Simulation summary

Calculations on the (010) Ta₂AsP surface (#44) (t_film = 8.5 Å) with PBE (remark: doubtful: it includes the strain energy of another functional's geometry) yield a surface energy σ of 2.55 J/m².
With PET-OMat-S (machine-learned potential), we obtain for the (112̄0) YCuTe₂ surface (#156) (t_film = 6.4 Å) a surface energy σ of 0.46 J/m².
With MACE-MPA-0+D3(BJ) (machine-learned potential), we obtain for the (010) Na₂SeO₄ surface (#70) (t_film = 7.8 Å) a surface energy σ of 0.69 J/m².
With PET-OMat-S (machine-learned potential), we obtain for the (001) C49-TiSi₂ surface (t_film = 8.9 Å) a surface energy σ of 1.65 J/m².
With r²SCAN, we obtain for the (11-20) surface of PdNi (P-6m2) (8.0 Å film) (remark: doubtful: it includes the strain energy of another functional's geometry) a surface energy σ of 1.61 J/m².
With AM05, we obtain for the (100) NbAs₂ surface (#12) (t_film = 12.2 Å) (remark: doubtful: it includes the strain energy of another functional's geometry) a surface energy σ of 1.63 J/m².
Calculations on the (100) NbW₂ surface (#69) (t_film = 6.4 Å) with PBEsol (remark: doubtful: it includes the strain energy of another functional's geometry) yield a surface energy σ of 4.02 J/m².
With PET-OMat-S (machine-learned potential), we obtain for the (001) surface of Co5Pt (P2/m) (12.2 Å film) a surface energy σ of 2.27 J/m².
Calculations on the (110) Sc₄InN₅ surface (#139) (t_film = 9.1 Å) with revPBE (remark: doubtful: it includes the strain energy of another functional's geometry) yield a surface energy σ of 0.95 J/m².
Calculations on the (100) LaSi₂NbO₈ surface (#119) (t_film = 10.3 Å) with PBEsol yield a surface energy σ of 0.44 J/m².
With PET-OMat-S (machine-learned potential), we obtain for the (100) TaRuN surface (#129) (t_film = 7.6 Å) a surface energy σ of 2.48 J/m².
Calculations on the (001) surface of Na3SbS4 (I-43m) (17.8 Å film) with r²SCAN yield a surface energy σ of 0.28 J/m².
Calculations on the (010) surface of TaNbP2 (Pc) (14.1 Å film) with PBEsol yield a surface energy σ of 2.64 J/m².
Calculations on the (112̄0) C₂Si surface (#156) (t_film = 8.8 Å) with PBE yield a surface energy σ of 1.99 J/m².
Calculations on the (112̄0) CrMoCN surface (#187) (t_film = 4.2 Å) with PBE (remark: doubtful: it includes the strain energy of another functional's geometry) yield a surface energy σ of 2.99 J/m².
Calculations on the (101̄1) ilmenite NaSbO₃ surface (#148) (t_film = 9.0 Å) with PBE yield a surface energy σ of 0.92 J/m².
Calculations on the (010) surface of GeSiN2O (Cc) (11.2 Å film) with LDA yield a surface energy σ of 2.08 J/m².
Calculations on the (010) surface of SnGe2N4 (P21/m) (4.8 Å film) with PBEsol (remark: doubtful: it includes the strain energy of another functional's geometry) yield a surface energy σ of 1.91 J/m².
Calculations on the (110) surface of Mo (Im-3m) (11.1 Å film) with PBE yield a surface energy σ of 2.89 J/m². Experimentally, Mo (bcc, Im-3m) has a mean surface energy of 2.2 J/m².
With LDA, we obtain for a (101̄0) slab of sudburyite (PdSb) (#194) (t_film = 3.5 Å) a surface energy σ of 0.90 J/m².
Calculations on the (001) Fe₂CoPd surface (#63) (t_film = 8.1 Å) with PBEsol yield a surface energy σ of 2.16 J/m².
Calculations on the (001) TiSe surface (#62) (t_film = 9.4 Å) with PBE yield a surface energy σ of 1.04 J/m².
Calculations on the (101̄1) In₄Te₃ surface (#166) (t_film = 11.1 Å) with r²SCAN (remark: doubtful: it includes the strain energy of another functional's geometry) yield a surface energy σ of 0.28 J/m².
Calculations on the (112̄0) Li₂NbBiO₆ surface (#148) (t_film = 7.9 Å) with SevenNet-l3i5 (machine-learned potential) yield a surface energy σ of 0.87 J/m².
Calculations on the (111) L12 Fe₃Ge surface (t_film = 8.4 Å) with r²SCAN (remark: doubtful: it includes the strain energy of another functional's geometry) yield a surface energy σ of 1.75 J/m².
With PBEsol, we obtain for the (100) GaSb surface (#119) (t_film = 10.9 Å) (remark: doubtful) a surface energy σ of 0.40 J/m².
With PBEsol, we obtain for the (100) surface of HfO2 (Pca21) (10.5 Å film) (remark: doubtful: it includes the strain energy of another functional's geometry) a surface energy σ of 1.58 J/m².
Calculations on the (112̄0) NaSnS₂ surface (#166) (t_film = 3.8 Å) with PBEsol yield a surface energy σ of 0.37 J/m².
Calculations on the (001) PdSeS surface (#14) (t_film = 11.6 Å) with PBE (remark: doubtful: it includes the strain energy of another functional's geometry) yield a surface energy σ of 0.44 J/m².
Calculations on the (100) K₂PbPCl surface (#65) (t_film = 13.1 Å) with PBE yield a surface energy σ of 0.02 J/m².
Calculations on the (100) surface of LaOs2Si2 (I4/mmm) (4.2 Å film) with MACE-MPA-0 (machine-learned potential) yield a surface energy σ of 1.92 J/m².
With WC, we obtain for the (112̄0) Ga₂CO surface (#160) (t_film = 9.9 Å) (remark: doubtful: it includes the strain energy of another functional's geometry) a surface energy σ of 1.38 J/m².